Calculated properties

According to r²SCAN on r²SCAN+rVV10 geometries, a surface O atom (bonded to Si, and to Si of the adsorbate; level with the adsorbate-free surface's top heavy atom) beside the adsorbed product of the step O-SiMe2(NMe2)* + O3 → O-SiMe(NMe2)(CH2-OOOH)* (earlier: SiMe2(NMe2)2 binds at O-H and loses NMe2 as HNMe2) on silanol-terminated SiO2 (α-cristobalite, (101) face) with 4.9 single ≡Si–OH sites per nm² (coverage 0.61 per nm²) (remark: the product may have lower forms) has a Bader charge of O (ground state) of -1.63 e and a Bader charge of O (with the core hole, counting its charge) of -0.91 e.

According to DFT-r2SCAN, Al on Ga's site next to Hf on In's site in InGaZnO4 [P2/m] (Ga and Zn ordered in rows, charge +1, on the In site with 6 O at 2.17 to 2.23 Å, atom: O with 1 Al at 1.81 Å, 2 Zn at 2.01 to 2.02 Å and 1 Hf at 2.34 Å, 1.8 Å from the defect) has a Bader charge of O (ground state) of -1.45 e and a change in the Bader charge of O (from the perfect crystal) of -0.15 e.